{"compound": "a-HfO2 (6.7 OH/nm²)", "system": "trichloro(cyclopentadienyl)hafnium adsorbed on a full inhibitor layer of acetic acid (bound by AcOH + OH* → C2H3O2* + H2O; 6.7 per nm²), 1.19 nm² surface unit cell", "method": "transition-state theory on ωB97M-V//r2SCAN+rVV10", "remark": "not checked against measurements; one patch of a glass that a learned potential made; with estimated vibrations", "Arrhenius activation energy of molecular desorption at 250 °C [eV]": 1.19, "log10 of the molecular desorption rate constant in s⁻¹ at 150 °C": 5.7, "log10 of the molecular desorption rate constant in s⁻¹ at 250 °C": 8.4, "log10 of the molecular desorption rate constant in s⁻¹ at 350 °C": 10.2}